When substitutional P on Si site 3 (3 Ti, 1 Ge and 2 Si neighbors) in the amorphous Ti0.50(Si,Ge)0.50 contact layer on Si0.5Ge0.5 (sample 17) is calculated with r2SCAN (VASP, relaxed), the segregation energy relative to the bulk is -0.92 eV, the electron barrier height shift is -0.012 eV and the change in volume relative to the undoped structure is -2.34 Å³.
When the F jump along Si(0)-Si(2+)-O in model A of the SiO2/Si(001) interface (entry 22, Si-Si distance 2.38 Å, Si-O-Si angle 139°) with a net charge of -1 is calculated with HSE06 (CP2K, on relaxed structures, arrangements: 3, mesh: 1, relaxer: hse06, test path: True), the migration barrier is 0.25 eV.
When the oxygen jump along the Si(IV)–O–Si(IV) linkage in a-SiO2 model A (across no. 2, θ(Si–O–Si) = 123°) is calculated with HSE06, the migration barrier is 1.06 eV.
When Si hopping along Si³⁺-O-Si³⁺ at a Si(111)/SiO2 interface, model A (across 14: Si-O-Si 136°) is calculated with HSE06, the formation energy E_f relative to the atom in bulk crystalline Si is 3.83 eV.
We ran r2SCAN on a Σ9(221) grain boundary in Ir with O in hole 1 and found that its E_seg per defect is -0.8 eV, its grain boundary formation energy is 0.69 J/m2 and its grain boundary excess volume is 0.528 Å.
We ran r2SCAN (VASP) on oxygen adsorbed on Ni(111) after dosing 30 L O2 at 400 K and found that its differential O adsorption energy at the final coverage is -1.40 eV and its adsorption energy averaged over all adsorbed O atoms is -2.27 eV.
We ran RPA (VASP, k points: 12) on O adsorbed on monolayer Cu on Rh/Ru(0001) under +3% strain and found that its incremental adsorption energy of O from 1/2 to 1 ML coverage is 0.35 eV.
When the Σ7(123) Mo bicrystal interface is calculated with r2SCAN, the grain boundary formation energy is 2.02 J/m2 and the grain boundary excess volume is 0.261 Å.
We ran the mean of r2SCAN and BEEF-vdW on the monolayer Ru/Re(0001) surface with oxygen adsorbed from 30 L of O2 at 200 K (remark: a saddle wasn't confirmed) and found that its differential O adsorption energy at the final coverage is -1.99 eV and its adsorption energy averaged over all adsorbed O atoms is -2.35 eV.
We ran HSE06 (VASP, on relaxed structures, arrangements: 3) on B hopping along Si⁰-Ge(for Si²⁺)-O at a Si(001)/SiO2 interface, model A (entry 32: Si-Si 2.36 Å, Si-O-Si 142°) at -5.0% strain and found that its reaction energy of the hop is -0.730 eV.
When a (10-13) grain boundary in Ru with S in hole 1 is calculated with HSE06 (our DFT code, on a learned potential's structure, coarse mesh), the E_seg per defect is -1.02 eV.
When oxygen on a monolayer of Rh on Os(0001) at -2.3% strain is calculated with BEEF-vdW (VASP, free layers: 2, k points: 12, layers: 4, spin orbit: False), the energy of adsorption of oxygen at 1/4 ML surface coverage is -1.72 eV and the surface-normal vibrational wavenumber of O at 1/4 ML is 470 cm⁻¹.
When the monolayer Rh/Ru(0001) surface with oxygen adsorbed from 30 L of O2 at 200 K is calculated with r2SCAN (VASP), the differential O adsorption energy at the final coverage is -1.16 eV and the adsorption energy averaged over all adsorbed O atoms is -1.86 eV.
We ran kinetic Monte Carlo on the mean of r2SCAN and BEEF-vdW on the monolayer Pt/Ir(111) surface with oxygen adsorbed from 3 L of O2 at 250 K and found that its oxygen coverage θ_O is 0.00 ML.
We ran PET-MAD (a learned potential) on oxygen on a monolayer of Os on Ir on Os(0001) at +4% strain and found that its energy of adsorption of oxygen at 1/4 ML surface coverage is -4.22 eV, its adsorption energy of oxygen on increasing the coverage from 1/4 to 1/2 ML is -3.42 eV, its incremental adsorption energy of O from 1/2 to 1 ML coverage is -2.81 eV and its surface-normal vibrational wavenumber of O at 1/4 ML is 479 cm⁻¹.
We ran the mean of r2SCAN and BEEF-vdW on O adsorbed on the Al/Os/Al(111) sandwich structure and found that its energy of adsorption of oxygen at 1/4 ML surface coverage is -4.52 eV, its ΔWF at 1/4 ML coverage is 0.46 eV and its energy of interchanging the first and second layers of the O-covered surface is 1.9 eV/atom.
When the Ru (11-21) grain boundary is calculated with r2SCAN (our DFT code, on a learned potential's structure, cutoff ev: 550, lead ang: 30, mesh ang: 32, transmission mesh ang: 200), the resistance-area product is 0.411 fΩ m².
We ran the mean of r2SCAN and BEEF-vdW on oxygen adsorbed on a single atomic layer of rhenium on osmium (0001) subjected to +3% strain and found that its energy of adsorption of oxygen at 1/4 ML surface coverage is -3.70 eV, its adsorption energy of oxygen on increasing the coverage from 1/4 to 1/2 ML is -3.50 eV, its incremental adsorption energy of O from 1/2 to 1 ML coverage is -3.17 eV, its ΔWF at 1/4 ML coverage is -0.04 eV, its surface-normal vibrational wavenumber of O at 1/4 ML is 518 cm⁻¹ and its energy of interchanging the first and second layers of the O-covered surface is 0.24 eV/atom.
We ran a tunnelling model on HSE06 + spin-orbit coupling on Ga for Si in plane 2 (site 3, with 4 Si as neighbours) at a contact of amorphous Zr0.50Si0.50 on Si, sample 1 and found that its log₁₀ of contact resistivity ρ_c in Ω-cm² is -9.01.
When a (10-13) grain boundary in Ru with interstitial C at site 1 is calculated with LDA (VASP, on a learned potential's structure, mesh ang: 32), the E_seg per defect is -1.28 eV.
We ran r2SCAN on the (510) Σ13 coincidence-site-lattice boundary of copper with an interstitial carbon atom in hole 2 and found that its grain boundary excess volume is 0.404 Å and its resistance-area product is 0.403 fΩ m².
We ran r2SCAN on a Σ11(113) GB in Ir with substitutional Si at the compressed site and found that its E_seg per defect is -0.33 eV, its grain boundary formation energy is 0.16 J/m2, its grain boundary excess volume is 1.20 Å and its resistance-area product is 1.049 fΩ m².
When a substitutional phosphorus impurity at the a-Ni0.50(Si,Ge)0.50-on-Si0.5Ge0.5 contact (sample 4, atomic plane 2, Si site 1, first shell of 3 Ge and 1 Si) is calculated with a tunnelling model on HSE06 + spin-orbit coupling, the log₁₀ of contact resistivity ρ_c in Ω-cm² is -9.03.
We ran r2SCAN on substitutional Al on Ge site 7 (3 Ti, 2 Ge and 1 Si neighbors) in plane 1 of the amorphous Ti0.50(Si,Ge)0.50/Si0.5Ge0.5 contact (wide sample 3) and found that its change in volume relative to the undoped structure is -0.722 Å³, its energy remaining after the dopant is removed is 0.00014 eV and its absolute residual volume change after dopant removal is 0.35 Å³.
When Ga(SiH3) insertion into H3Si-SiH3 is calculated with CCSD(T) at the basis limit, the activation barrier for insertion is 56.91 kJ mol⁻¹, the energy of reaction is -98.79 kJ mol⁻¹ and the singlet-triplet energy gap ΔE_ST of the attacker is 154.86 kJ mol⁻¹.
When C for Ge in plane 2 (site 5, with 3 Ge and 1 Si as neighbours) at a contact of amorphous Ti0.50(Si,Ge)0.50 on Si0.5Ge0.5, wide sample 9 is calculated with r2SCAN (our DFT code, on VASP's structure), the segregation energy relative to the bulk is 0.36 eV and the electron barrier height shift is 0.024 eV.
When Sn for Si in plane 3 (site 1, with 4 Si as neighbours) at a contact of amorphous Mo0.33Si0.67 on Si, sample 2 is calculated with HSE06 + spin-orbit coupling, the segregation energy relative to the bulk is 0.17 eV and the electron barrier height shift is -0.027 eV.
When a Σ27(115) Cu GB with S_Cu at the large-volume site is calculated with r2SCAN (our DFT code, on a learned potential's structure, mesh ang: 28, transmission mesh ang: 130), the resistance-area product is 0.643 fΩ m².
We ran r2SCAN (our DFT code, on a learned potential's structure, grain ang: 14, mesh ang: 32, relaxed ang: 10) on the Σ7(123) grain boundary of Rh with one O atom added in cavity no. 2 and found that its E_seg per defect is -0.78 eV.
We ran r2SCAN (our DFT code, on a learned potential's structure, coarse mesh) on a Σ11(332) GB in copper and found that its grain boundary formation energy is 0.733 J/m2.
We ran r2SCAN (our DFT code, on VASP's structure) on As for Si in plane 4 (site 4, with 4 Si as neighbours) at a contact of amorphous Ti0.50Si0.50 on Si, sample 14 and found that its segregation energy relative to the bulk is -0.31 eV and its electron barrier height shift is -0.450 eV.
We ran HSE06 (CP2K, on relaxed structures) on Pt hopping along Si³⁺-O-Si³⁺ at a Si(110)/SiO2 interface, model B (across 28: Si-O-Si 139°) at +0.5% strain and found that its formation energy E_f relative to the atom in bulk crystalline Si is 2.76 eV.